DFT results

| Crystal | Symmetry | Case | Functional | Result |
|---|---|---|---|---|
| Sc<sub>4</sub>Mn<sub>4</sub>Pb<sub>3</sub>Si | I4mm, #107 | - | r²SCAN+rVV10 | density of states within about 0.4 eV of the Fermi energy 0.526 states/eV per atom; spin polarisation in the vicinity of the Fermi level -36.30 %; maximum site-projected spin moment 4.000 μB; energy relative to the composition-weighted average of ScMnPb and ScMnSi in their P4/nmm forms 43.90 meV per atom |
| Hf2InN | R3m | (11-20) surface, 9.6 Å film | PBEsol | density of states within about 0.2 eV of the Fermi energy 0.502 states/eV per atom |